Crystal  Space group  Case  Method  Remark  Result
Mo₄VRu  P4/mmm  on the lattice of Nb4VRu  optPBE-vdW  -  near-Fermi-level density of states (DOS, window half-width ≈ 0.2 eV) 1.072 states/eV per atom
Cu2IrHg  P4/mmm  -  GGA-PBEsol  -  Debye temperature from elastic constants 282.5 K
Ti₂V₃Cr  R-3m  -  MACE-MPA-0 (machine-learned potential)  doubtful: it relaxed to a cell whose proportions differ from the given one's by over 8%; without LO-TO splitting  maximum zone-center phonon frequency (no LO-TO splitting) 222 cm-1
TaAu  P4/nmm  2 + 2 superlattice  rMS-RPBEl  -  E_f -0.13 eV atom⁻¹
Cu₂SiS₃  Imm2  -  r²SCAN  -  lowest zone-center optical phonon frequency (negative if imaginary) 73.28 cm-1
YGaH6  R-3m  -1% biaxial strain in the (0001) plane  HISS  -  average volume per atom 8.4 Å³/atom
Ti₅NbC₃  P31m  -  SG4  -  E_f -0.64 eV atom⁻¹
CaAl2Si2-type BaMg₂As₂  P-3m1  -  GGA-PBEsol  -  average volume per atom 26.4 Å³/atom
BiSb₃Se₆  Pmn2₁  -  r2SCAN+D3(BJ)  -  average distance from Bi to its 3 nearest neighbors 2.777 Å
Li₂BaAsP  I4mm  -  LAK  doubtful: it includes the strain energy of another functional's geometry  E_f -0.93 eV atom⁻¹
HfZr₃C₂N₂  Cmmm  -  r²SCAN  -  near-Fermi-level density of states (DOS, window half-width ≈ 0.2 eV) 0.247 states/eV per atom
SiSe₂  I-42d  -  r²SCAN  -  bulk modulus 25 GPa